Simulation summary

r2SCAN+rVV10 gives the band of the bend of OH bonded to Ga and In (the lower in wavenumber of 2 such; one mode per cell) at the reacting site before the step O-H* + O-SiH3* → (O)2SiH2* + H2 (earlier: SiH3(NiPr2) binds at O-H and loses NiPr2 as HNiPr2) on amorphous InGaZnO4 surface model (OH coverage = 6.9 nm⁻²) (1.2 nm² surface cell) (remark: not checked against measurements; one small patch, and a learned potential made the glass; less sure, as it couples to atoms that were held) an infrared intensity (per cell, field normal to the surface) of 9.4 km/mol.
r2SCAN+rVV10 gives the etch step (*N)2Si(OH)2 + H3PO4(g) → (*N)Si(OH)2(OPO(OH)2)···*NH (H3PO4 adding across the Si-N back bond; once the site has reacted with 1 H2O; the site also has a dative bond to *NH2) on β-Si3N4(0001) with 6.0 NH2 and 6.0 NH per nm² (1.50 nm² cell) (remark: this method missed its lab check on barriers; a higher saddle may lie on the way) an activation barrier (from the adsorbed state) of 0.87 eV, a transition-state energy (relative to the separated reactants) of -0.67 eV, a reverse barrier (from an intermediate) of 0.39 eV and an overall barrier (largest rise from any state to a later one) of 0.87 eV.
harmonic transition-state theory on r2SCAN+rVV10//rev-vdW-DF2 gives the reaction Ni(CH2CHCH2)(Cp)* → Ni(CH2CHCH)(Cp)* + H* on Ni-terminated δ-Ni2Si(100) (axes b < a < c) precovered with 7.6 H per nm² (supercell area of 1.05 nm²) (remark: the same calculation in rev-vdW-DF2 missed its lab check on clean surfaces' barriers; the layer rearranges into a higher form than its reference, and a lower one may exist; an adsorbate's ring lies on the surface, and has nearly left its metal; the barrier may be too high, as the path starts above the reactants' lowest state; may be too fast, as any rise to the separated fragments isn't counted) a log10 of the forward rate constant in s⁻¹ (200 °C) of 3.3, a log10 of the forward rate constant in s⁻¹ (300 °C) of 5.0 and a log10 of the forward rate constant in s⁻¹ (400 °C) of 6.2.
TASK on r2SCAN geometries predicts that InSb (F-43m) at a substitutional Se doping level of 9.0×10²⁰ cm⁻³ (Sb-site dopant fraction x = 6.25%) (non-SOC calculation, ordered array of charge-neutral dopants, undoped r2SCAN+rVV10 cell parameters) (remark: not checked against measurements) has a band velocity relative to the undoped band's (corrected for the array's band folding, at the Fermi surface) of 0.94, a spectral weight kept by the unfolded band (at the Fermi surface) of 76 %, a share of the band on Se (at the Fermi surface) of 5.1 % and a share of the band on the replaced atom before doping (at the Fermi surface) of 3.3 %.
CCSD(T)//ωB97X-D3(BJ) gives ion-pair production in the gas phase (e + Co(CO)(NO)(N2) → N2⁺ + Co(CO)(NO)⁻ + e) (remark: not checked against measurements; some of this molecule's thresholds have a large triples correction) a thermochemical threshold energy at 0 K of 14.83 eV.
DFT (LDA) gives S-for-anion substituted Pca21 Hf0.5Zr0.5O2, 1.56% of the anion sites (σ = 0, single SQS configuration, Hf16Zr16O63S) (remark: not checked against measurements) a Hill bulk modulus of 226 GPa and a Hill shear modulus of 111 GPa.
HSE06 on r2SCAN geometries gives an O atom (bonded to 3 Ga; 2.65 Å from the defect) at an O vacancy with one H 3.0 Å away (charge -1; as H on metal; the missing O was bonded to 3 Ga; the metals nearest to the vacant site are Ga at 1.0 Å, Ga at 1.8 Å, Ga at 2.5 Å, Ga at 3.0 Å and Ga at 3.2 Å) in amorphous Ga2O3 (remark: such values missed their lab check; a learned potential made the glass; metals trap two of the electrons; includes a lasting rearrangement of the glass) a quadrupole coupling C_Q of ¹⁷O of 3.64 MHz.
DFT-r2SCAN predicts that interstitial H at the Ga core of the Lomer edge dislocation in GaAs (F-43m) (Burgers vector 1/2⟨110⟩, line along ⟨110⟩, glide plane (001), core structure: 5/7 ring, one defect per 16.0 Å of line) (remark: this method missed its lab check in Si; the clean dislocation would itself be charged; includes the potential of a charged line, which depends on the cell; the crystal between the cell's cores is strongly sheared) has a binding energy to the dislocation (positive if they attract, charge +1) of 1.59 eV.
PBE0-D3(BJ) on r2SCAN+rVV10 geometries predicts that one Kr atom in SnO2 in the amorphous state (at one cell's bottleneck, in a ring of 5 Sn and 5 O atoms, centred 1.56 Å from the nearest atom of the undisturbed glass, closest contact Kr to O 2.45 Å) (remark: not checked against measurements; a learned potential made the glass; bonds of the glass change; a lower path may be missing) has a barrier to permeation (highest point of the easiest path through the glass, relative to the free gas) of 5.91 eV and a barrier to diffusion (highest point of the easiest path through the glass, relative to the lowest site) of 3.76 eV.
DFT-HSE06 predicts that K_i-Al_Si in α-quartz SiO2 (P3221, trigonal) (most stable geometry for each charge state) (remark: not checked against measurements) has a transition level above valence band (+1/0) of 0.55 eV.
DFT-r2SCAN gives crystalline GaSb (F-43m) containing 6.25 Mg_Ga impurities per hundred Ga sites (1.1×10²¹ cm⁻³) (non-SOC calculation, ordered array of charge-neutral dopants, undoped r2SCAN+rVV10 cell parameters) (remark: not checked against measurements) a band velocity relative to the undoped band's (corrected for the array's band folding, at the Fermi surface) of 0.94, a spectral weight kept by the unfolded band (at the Fermi surface) of 89 %, a share of the band on Mg (at the Fermi surface) of 0.8 % and a share of the band on the replaced atom before doping (at the Fermi surface) of 1.5 %.
LAK on r2SCAN geometries predicts that a Zn atom (bonded to 4 O at 1.92 to 2.10 Å) (the lower in coupling of 2 such) in a-Ga-Zn-O (cation ratio Ga:Zn = 1:2) (quenched structure 6, no defects) (remark: such values missed their lab check; a learned potential made the glass) has a quadrupole coupling C_Q of ⁶⁷Zn of -12.3 MHz.
LAK on r2SCAN geometries gives an In atom (bonded to 5 O at 2.08 to 2.16 Å) in amorphous InGaZnO_x (In/Ga/Zn molar ratio 2/3/1) (quenched structure 8, no defects) (remark: such values missed their lab check, which had only other elements; a learned potential made the glass) a quadrupole coupling C_Q of ¹¹⁵In of 288 MHz.
ωB97M-V/SMD//B3LYP-D4 predicts that the fourth transition state in the aqueous cleavage of the B-N bond of B(NH2)2-NHB(NH2)2 (a cluster model of boron nitride) by acid hydrolysis with H3O⁺ (3 further explicit waters, etchant at 1 mol/L, associative path; at this point: H transfer) has a B-N Wiberg bond order (bond to the leaving group) of 0.75, an intrinsic atomic orbital charge on the central B of 0.83 e and an intrinsic atomic orbital charge on the leaving N of -0.78 e.
ωB97X-D3(BJ) gives the transition state of the gas-phase ligand exchange WH2(CH3)4 + SiH4 → WH3(CH3)3 + SiH3CH3 (singlet path) a W-C distance (breaking bond) of 2.50 Å, a W-C Mayer bond order (breaking bond) of 0.33, a Si-H distance (breaking bond) of 1.87 Å, a Si-H Mayer bond order (breaking bond) of 0.20, a W-H distance (forming bond) of 1.70 Å and a W-H Mayer bond order (forming bond) of 0.70.
PBEsol ΔSCF on r2SCAN+rVV10 geometries predicts that a C atom (bonded to 3 H and C, and to Ti of the surface) of intact adsorbed Ta(NtBu)(NEt2)3 on pristine C54 TiSi2(001) (surface concentration Γ = 0.64 nm⁻²) (remark: not checked against measurements; the thin slab distorts; the surface is metastable, as it has a lower form; partly dissociated, with a bond stretched by over 18%; at best metastable, as a reacted form is lower; a bond of the surface opens) has a core-level C 1s binding-energy shift (relative to C bonded to 3 H and C in gaseous Ta(NtBu)(NEt2)3, 1.53 Å from its heavy neighbour, after adding the adsorbate-free surface's work function) of -0.84 eV.